Calculated properties

We ran AM05 on a (10-10)-oriented surface of Ti₃MoRh₂ in P-3m1 (film thickness 11.3 Å) (remark: doubtful: it includes the strain energy of another functional's geometry) and found that its surface energy γ is 2.9 J m-2. When a Ca-for-vanadium substitution (5-fold site) in V₂O₅ in P-1 (sublattice concentration 1/8) is calculated with HSE06 (remark: doubtful: the moment doesn't fit the electron count, so bands are partly filled on this k-mesh), the calculated widest DOS gap near the Fermi level EF is 1.722 eV, the calculated ε(lowest unoccupied) − ε(highest occupied) is 0.000 eV, the total magnetic moment per cell is 2 Bohr magnetons and the highest spin moment of any atom is 1.121 Bohr magnetons. As measured, undoped V2O5 (orthorhombic, Pmmn) has an optical gap of 2.2 eV (single crystal, optical absorption edge). When Mg2Ge in P31m is calculated with r2SCAN, the unit-cell edge length a is 7.075 Å and the unit cell dimension c is 4.125 Å. We ran LC-ωPBE on Sn₃Cd₂S₅ in C2/m and found that its calculated band gap Eg is 4.5 eV. We ran r2SCAN on the neutral Ni vacancy in RuNi₂Cu in P-6m2 (cell size N_atoms = 36) and found that its average outward movement of the atoms coordinating the defect site is -0.017 Å and its maximum host-atom displacement is 0.038 Å. We ran optB88-vdW on a neutral Hf-on-vanadium antisite defect (site 1 of 4) in HfV₈W₃ in P3m1 (cell size N_atoms = 36) and found that its N(E) within ~0.4 eV of EF is 0.784 states/eV per atom. When a (010)-oriented surface of CaH₂PbO₂Br₂ in Cm (film thickness 7.8 Å) is calculated with HSE06, the calculated band gap Eg is 4.4 eV. We ran vdW-DF3-opt2 on a (110)-oriented surface of HfNiGe in F-43m (film thickness 8.2 Å) and found that its electron affinity (EA) is 4.3 eV. We ran DD-r²SCANH on the neutral F vacancy in CsNaPbF₆ in P312 (cell size N_atoms = 27) (remark: doubtful) and found that its calculated widest DOS gap near the Fermi level EF is 4.944 eV. We ran PBEsol+DMFT on a neutral Si-on-Ni antisite in CoNiCuSi in F-43m (32-atom cell) and found that its largest persistent d-electron local moment in the paramagnet is 0.342 Bohr magnetons and its largest instantaneous d-shell magnetic moment is 1.396 Bohr magnetons. We ran HISS on a (100)-oriented surface of MoGeSi in P4/nmm (film thickness 8.5 Å) and found that its N(E) within ~0.2 eV of EF is 0.300 states/eV per atom. When Ca₂PbI₆ in P-31m is calculated with r²SCAN+D3(BJ), the calculated widest DOS gap near the Fermi level EF is 3.710 eV and the calculated ε(lowest unoccupied) − ε(highest occupied) is 3.710 eV.